First-principles data

At the r²SCAN+U level, WNiCaSrO6 [Pc, No. 7] shows an occupation n_3d per Ni atom of 8.2, a normalized first moment of the occupied Ni 3d projected density of states about the VBM of -2.37 eV, an occupation n_5d per W atom of 3.0, a normalized first moment of the occupied W 5d projected density of states about the VBM of -4.34 eV, an occupation n_2p per O atom of 5.1 and a normalized first moment of the occupied O 2p projected density of states about the VBM of -2.36 eV.

At the r2SCAN level, Y5GeP4 [I4/m, No. 87] shows a real part of the dielectric function at 633 nm of 3.6 and an imaginary relative permittivity (2nk) at 633 nm of 8.2.

According to r2SCAN, Nb4SnB3 [P63/mmc] has an occupation n_2p per B atom of 2.4 and a B 2p-band center vs. E_F (occupied states) of -2.93 eV.

According to r²SCAN+rVV10, C4H14F6N2O6P2U2 [P2_1/c, No. 14] has a U-site μ_spin magnitude (incl. SOC) of 1.56 Bohr magnetons and a total spin magnetic moment with spin-orbit coupling of 1.90 μB per formula unit.